Calculated properties

The reaction H2O(g) → O(surface) + H2(g) on diamond(100)-(2×1), with one H on each dimer atom, after adsorbing 7.9 O per nm² (1.01 nm² cell) was studied in r²SCAN+rVV10 (remark: this method missed its lab check on metals), where its mean reaction energy (from zero up to this coverage) equals 0.61 eV.

A surface O atom (bonded to 2 Si, and to La of the adsorbate; 1.7 Å below the adsorbate-free surface's top heavy atom) beside the adsorbed product of the step O-La(C5H5)2* + O3 → O-La(C5H5)(C5H5O3)* (earlier: LaCp3 binds at O-H and loses Cp as CpH) on SiO2(101) (α-cristobalite, single SiOH: 4.9 nm⁻²) (surface coverage 0.61 nm⁻²) was studied in r²SCAN+rVV10 (remark: the product may have lower forms), where its shortest bond length O-Si equals 1.63 Å, its longest bond length O-Si equals 1.65 Å and its bond length O-La (to the adsorbate) equals 2.89 Å.

Within rev-vdW-DF2, the loss of one F atom from adsorbed MoO2F2 to the Mo(110) surface, leaving MoO2F* and F*, at a silicon precoverage of 10.7 atoms per nm² (1.12 nm² of surface per periodic cell) (remark: this method missed its lab check on clean surfaces' barriers; no saddle, as the path falls straight to the products) is found to have an energy of the proposed path's top relative to the gas-phase reactant of -2.12 eV.

Within PBEsol ΔSCF on r²SCAN+rVV10 geometries, a C atom (in C5HF6O2; bonded to 3 F and C; one of 2 alike) of reacted hexafluoroacetylacetone (enol) (split into C5HF6O2 (on Hf) and H (on O)) on amorphous HfO2 with 6.7 OH per nm² (coverage 0.84 per nm²) (remark: not checked against measurements; one small patch, and a learned potential made the glass; other products may be lower) is found to have a core-level C 1s binding-energy shift (relative to C bonded to 3 F and C in gaseous Hhfac, a mean over 2 such atoms) of -2.09 eV.